With PBE+rVV10L, we obtain for a 2D sheet of α-SnO (2 layers) a VBM depth below vacuum of 4.58 eV. When SnO (P4/nmm) is measured, the ionisation energy is 4.65 eV (film, p-type, measured in air, photoelectron spectroscopy in air).
With GGA-PBE, we obtain for a neutral C vacancy (site 6 of 6) in TaSiC2 (space group P3m1) (36-atom cell, from the pure elements) a defect formation enthalpy ΔH$_f$ of 1.14 eV.
Calculations on an O-on-N substitution (ON) (next to 3 Hf and 3 Zr) in Hf$_2$Zr$_2$CN$_3$ (space group #160) (1 in 12) with GGA-PBE yield a DOS near E$_F$ (about ±0.4 eV) of 0.283 states/eV per atom.
With r²SCAN, we obtain for an Al-on-Si substitution (AlSi) (site 3 of 15) in ordered Ge$_{0.0625}$Si$_{0.9375}$ (space group #8) (1 in 45) a cell parameter a of 17.70 angstrom, a lattice constant b of 3.855 angstrom, a cell parameter along the c axis of 12.72 angstrom, an average distance from the dopant site to its 4 nearest neighbors of 2.458 angstrom and a volume change per atom of 0.543 %.
Calculations on the (001) surface of BaCO3 (space group Pnma) (8.9 Å film) with LDA yield a calculated E$_g$ of 3.61 eV.
With revPBE+U, we obtain for the (110) surface of γ-CuBr (space group F-43m) (7.9 Å film) (remark: doubtful: the cells may differ in a second way, such as a distortion that only some of them made, so their differences needn't come from the stated change) an electron affinity (EA) of 3.98 eV.
Calculations on the RhPd(110) surface (space group #123) (11.5 Å film) with SevenNet-0 (machine-learned potential) yield a surface energy σ of 1.37 J m⁻².
With SCAN, we obtain for a neutral Pt-on-Si antisite defect (PtSi) in Mg$_2$PtSi (space group #194) (32-atom cell) a DOS near E$_F$ (about ±0.4 eV) of 0.192 states/eV per atom.
Calculations on the Fe$_3$Co$_2$(010) surface (space group #69) (4.0 Å film) with GGA-PBEsol (remark: doubtful) yield a surface energy σ of 2.13 J m⁻².
Calculations on the (010) surface of WMoGeSi3 (space group Amm2) (9.1 Å film) with PET-MAD-S 1.6 (machine-learned potential) yield a surface energy σ of 1.98 J m⁻².
With r²SCAN, we obtain for a neutral vacancy on the Te sublattice (VTe) (site 3 of 5) in ordered Mg$_{0.4}$Cd$_{0.6}$Te (space group #8) (30-atom cell) an average displacement of first-nearest-neighbor atoms away from the defect site of -0.266 angstrom and a largest atomic shift in the host crystal of 0.532 angstrom.
Calculations on the ScGaO$_3$(11-20) surface (space group #161) (5.2 Å film) with PET-OMAD-S (machine-learned potential) yield a surface energy σ of 1.29 J m⁻².
With LAK, we obtain for a Ga-on-Ge substitution (GaGe) in ordered WGe$_{0.5}$Si$_{1.5}$ (space group #8) (16.7% Ga) a DOS near E$_F$ (about ±0.4 eV) of 0.164 states/eV per atom.
Calculations on the ordered Ga$_{0.5}$Al$_{0.5}$N(11-20) surface (space group #156) (7.9 Å film) with HSE06@PBE yield a calculated E$_g$ of 3.42 eV.
Calculations on YSc$_5$N$_6$ (space group #10) with r²SCAN yield a directionally averaged hole effective mass (harmonic mean) of 0.350 mₑ.
With PBE+D3, we obtain for a Cd-on-Al substitution (CdAl) in In$_2$Ga$_3$AlN$_6$ (space group #156) (1 in 4) a calculated E$_{LUMO}$ − E$_{HOMO}$ of 0.000 eV.